Computed values

[DFT (PBEsol)] ferroelectric LiNbO3 (space group R3c, #161): total energy with respect to the P4mm structure = -76.06 meV/atom